Computed values

MgRuAs (P-62m), (10-10) surface, 17.3 Å film by DFT-r2SCAN -> density of states within about 0.2 eV of the Fermi level 0.520 states/eV per atom
Cr3Si-type V3Ni, Al-for-Ni substitution, substituted fraction x = 1/8 by DFT-HSE06 -> density of states within about 0.4 eV of the Fermi level 0.681 states/eV per atom
Hf2ZnC (P63/mmc) by PET-MAD-S 1.6 (machine-learned potential) -> elastic constant C44 56.81 GPa, Poisson's ratio (Hill average) 0.236, longitudinal speed of sound in a polycrystal 4.472 km/s, transverse speed of sound in a polycrystal 2.627 km/s, elastic Debye temperature 343.8 K
MgFeSn2O6 (R3, No. 146), neutral Sn vacancy (site 1 of 2), periodic cell with 40 atoms by HSEsol -> net spin moment of the cell 20 μB, largest spin moment on one atom 4.147 μB
wolframite-type GaTaO4, Gd-for-Ta substitution, substituted fraction x = 1/4 by SCAN+rVV10 (remark: doubtful: it includes the strain energy of another functional's geometry) -> substitution energy 4.42 eV
TiVN (P2_1/c, No. 14) by MS-B86bl -> theoretical band gap 0.00 eV
Sc3NiZn2 (Cmmm, No. 65) by DFT-PBEsol -> volume 17.0 Å³ per atom
Ca2In8Sn (Cmmm, No. 65), Ga-for-In substitution (site 3 of 3), substituted fraction x = 1/24 by DFT-r2SCAN -> density of states within about 0.4 eV of the Fermi level 0.459 states/eV per atom
SrW4O12 (Im-3m, No. 229), neutral W vacancy, periodic cell with 34 atoms by DFT-HSE06 -> density of states within about 0.4 eV of the Fermi level 0.206 states/eV per atom
(100)-oriented Sc4SiSe3 surface (I4/mmm, No. 139), 5.4-Å-thick slab by DFT-PBEsol (remark: doubtful) -> density of states within about 0.2 eV of the Fermi level 0.489 states/eV per atom
YNi2Zn3 (P6/mmm, No. 191), Lu-for-Y substitution, substituted fraction x = 1/6 by SevenNet-l3i5 (machine-learned potential) -> substitution energy 0.07 eV
Mo, substitutional Ti impurity, substituted fraction x = 1/32 by TPSS (remark: doubtful: it includes the strain energy of another functional's geometry) -> substitution energy -0.93 eV
(100)-oriented ScRu2P2 surface (I4/mmm, No. 139), 7.9-Å-thick slab by DFT-r2SCAN -> mean distance to the nearest neighbour 2.390 Å, distance between the film's outermost nuclei 6.162 Å, shortest distance between two atoms 2.248 Å
Sn2Te2Se (R-3m, No. 166), 2D sheet, 1-layer by DFT (LDA) -> energy of formation -0.19 eV per atom
Nb5Fe (P4/mmm) by PBEsol+DMFT -> largest lasting moment of a d shell in the paramagnet 0.536 μB, largest instantaneous moment of a d shell 1.883 μB
1T-HfTe2 (P-3m1), neutral Te vacancy, 27-atom cell, Hf-rich by rev-vdW-DF2 -> defect formation energy 1.68 eV
ordered GaTe0.625S0.375 (Pm, No. 6) by GW (G₀W₀@r2SCAN) -> theoretical band gap 1.46 eV
Cs2PtIClBr2 (Pm, No. 6) by DFT-HSE06 -> volume 44.1 Å³ per atom
D022 VAl3, Sn-for-Al substitution (site 2 of 2), substituted fraction x = 1/27 by r2SCAN+SOC (remark: doubtful: the average over energy may be far from the value at the Fermi level itself, and can even change the other way) -> density of states within about 0.4 eV of the Fermi level 0.220 states/eV per atom
YScPt4Al2 (P-6m2, No. 187) by DFT-r2SCAN -> lattice constant a 4.274 Å, lattice constant c 9.006 Å
Rb2CdO2 (Pbcn), (001) surface, 9.4 Å film by HSEsol -> theoretical smallest direct gap 2.441 eV
Bi2Te3-type In2Te3, Ge-for-Te substitution (6-fold site), substituted fraction x = 1/21 by r2SCAN+D3(BJ) -> lattice constant a 4.275 Å, lattice constant c 28.59 Å, mean distance from the doped site to its 6 nearest neighbours 2.983 Å, change in volume per atom -2.203 %
CrNi14Ga (P4/mmm), neutral Ga-on-Ni antisite (site 2 of 5), 32-atom cell, from the pure elements by mBEEF (remark: doubtful: it includes the strain energy of another functional's geometry) -> defect formation energy -1.47 eV
ZrSn3S6Se2 (P3m1), As substituting for Se (next to 3 Zr), 1 in 6 by r2SCAN+D3(BJ) -> substitution energy 2.49 eV